Calculated properties

La2Co2Si in R-3m was studied in PBEsol, where its formation energy from the elements equals -0.4 eV atom⁻¹.
Within r2SCAN, double perovskite K2LiAlH6 is found to have a formation energy from the elements of -0.4 eV atom⁻¹.
Within HSE06, LiSc4Co2 in R-3m (remark: doubtful: it relaxed to a cell whose proportions differ from the given one's by over 8%) is found to have a formation energy from the elements of 0.0 eV atom⁻¹.
In2GaAl2N5 in I-4m2 was studied in LDA (remark: doubtful: it includes the strain energy of another functional's geometry), where its formation energy from the elements equals -0.9 eV atom⁻¹.
Within HSE06, Sc3CoAg2 in Cmmm is found to have a formation energy from the elements of -0.2 eV atom⁻¹.
Within r2SCAN, Pb2SnHgS4 in P2/m is found to have a formation energy from the elements of -0.4 eV atom⁻¹.
Within r2SCAN, Ca4ZnO5 in I4 is found to have a formation energy from the elements of -2.9 eV atom⁻¹.
Li7Al in P-1 was studied in r2SCAN, where its formation energy from the elements equals -0.1 eV atom⁻¹.
SrCuH4 in I4/mcm was studied in LDA (remark: doubtful: it includes the strain energy of another functional's geometry), where its formation energy from the elements equals -0.2 eV atom⁻¹.
Within PBEsol, NiCo3Si8 in Cmmm is found to have a formation energy from the elements of -0.6 eV atom⁻¹.
La2Au6Tl in P-3m1 was studied in HSE06, where its formation energy from the elements equals -0.6 eV atom⁻¹.
Within PBEsol, Rb2CsNbO4 in Aem2 is found to have a formation energy from the elements of -2.2 eV atom⁻¹.
Within PBEsol, MgMnCu2N in P4/mmm is found to have a formation energy from the elements of 0.0 eV atom⁻¹.
Within HSE06, Hf2TiN in Cmmm is found to have a formation energy from the elements of -0.8 eV atom⁻¹.
Within HSE06, Sc2SbAs in R-3m (remark: doubtful: it includes the strain energy of another functional's geometry) is found to have a formation energy from the elements of -1.4 eV atom⁻¹.
Within BEEF-vdW, GdNi2Ge2 in I4/mmm (remark: doubtful: it includes the strain energy of another functional's geometry) is found to have a formation energy from the elements of -0.6 eV atom⁻¹.
TiNi2Pd in P4/mmm was studied in RPA@r2SCAN, where its formation energy from the elements equals -0.5 eV atom⁻¹.
Within LDA, Zr3Co2Cu in P4/mmm (remark: doubtful: it includes the strain energy of another functional's geometry) is found to have a formation energy from the elements of -0.3 eV atom⁻¹.
BaNi2Ga5 in Immm was studied in PBEsol, where its formation energy from the elements equals -0.5 eV atom⁻¹.
Ta4MoIr3 in I4/mmm was studied in PBEsol, where its formation energy from the elements equals -0.3 eV atom⁻¹.
Within MS2, SnGe3Se4 in Pmmm (remark: doubtful: it includes the strain energy of another functional's geometry) is found to have a formation energy from the elements of -0.2 eV atom⁻¹.
LaIrGa2 in Cmcm was studied in r2SCAN+SOC (remark: doubtful: it includes the strain energy of another functional's geometry), where its formation energy from the elements equals -0.8 eV atom⁻¹.
ScGaAl2O6 in P-3m1 was studied in LAK, where its formation energy from the elements equals -3.2 eV atom⁻¹.
Within r2SCAN+rVV10, Hf2MnFeIr2Al2 in P-4m2 (remark: doubtful) is found to have a formation energy from the elements of -0.7 eV atom⁻¹.